Compound; Symmetry; System; Theory; Remark; Result
B2NP; P-4m2, no. 115; -; DFT-PBEsol; -; Θ_D (elastic) 1305 K
AlPt6Ta; P4/mmm, no. 123; -; DFT-PBEsol; -; formation energy from the elements -0.7 eV atom⁻¹
AgMnCdAlO4; I-4; -; DFT-r2SCAN; -; "D_calc 5.608 g/cc; mean nearest-neighbor separation 1.931 angstrom; a 5.024 angstrom; length of lattice vector c 8.592 angstrom; mean separation ⟨d⟩ between cadmium and its 4 closest neighbors 2.206 angstrom; mean separation ⟨d⟩ between manganese and its 4 closest neighbors 2.042 angstrom"
Na4Ni5Pd; Cm; -; SOGGA; -; average volume per atom 17 Å^3/atom
ordered RbAl0.25Ga0.75Si0.5Ge0.5; Imm2, no. 44; +1.6% uniaxial strain along [001]; DFT-r2SCAN; -; "largest Rb–ligand distance in the first coordination shell 4.298 angstrom; ⟨ε_⊥⟩ -0.244 %"
C4Ge2PbSn5; P1, no. 1; -; rev-vdW-DF2; doubtful: it includes the strain energy of another functional's geometry; formation energy from the elements 0.7 eV atom⁻¹
ZrSn3S7Se; P3m1; +1.12% shear strain between [11-20] and [1-100]; DFT (LDA); -; "total energy per atom referenced to zero strain 0.434 meV/atom; τ_shear 0.572 GPa"
Ba3LaO4; C2/m, no. 12; -3% biaxial strain in the (001) plane; HISS; -; "DOS near E_F (about ±0.2 eV) 0.209 states/eV per atom; total energy per atom referenced to zero strain 20.00 meV/atom; average in-plane stress (tensile positive) -5.697 GPa"
ordered In0.8Ga0.2P0.8As0.2; Imm2, no. 44; -; DFT-PBEsol; -; bulk modulus B_0 67 GPa
CuAl7; Fmmm; on the lattice of AgAl7; DFT-PBEsol; -; DOS near E_F (about ±0.2 eV) 0.363 states/eV per atom
ordered KCuSe0.25S0.75; Imm2, no. 44; -1.2% biaxial strain in the (010) plane; PET-OMAD-S+D3(BJ) (machine-learned potential); without LO-TO splitting; highest-frequency Γ mode without LO–TO splitting 361 cm⁻¹
Au2CdGeS3Se; Cm, no. 8; -; AM05; doubtful: it includes the strain energy of another functional's geometry; formation energy from the elements -0.2 eV atom⁻¹
OTeZr; P4/nmm, no. 129; -; DFT-PBEsol; -; average volume per atom 19 Å^3/atom
Li2MgBr4; Cmmm; -; DFT-r2SCAN; -; formation energy from the elements -1.8 eV atom⁻¹
Pt2S3Se3Ti; Cm, no. 8; -1.5% biaxial strain in the (001) plane; rVV10; -; average volume per atom 21 Å^3/atom
Mg2O4Zr; C2/m, no. 12; -; DFT-r2SCAN; -; computed band-gap energy 4.5 eV